Calculations on Rh4Bi4Se3S (R3) (under uniaxial strain of +1.6% in the [11-20] direction) with DFT-r2SCAN yield an elastic strain energy of 2.462 meV/atom and a uniaxial tensile stress (negative in compression) of 2.339 GPa.
Calculations on ZrGeO4 (I4_1/amd) (+1% (001) biaxial strain, out-of-plane dimension fixed) with PET-MAD-S 1.6 (machine-learned potential) yield an elastic strain energy of 3.128 meV/atom and a ⟨σ_∥⟩ (tension positive) of 4.135 GPa.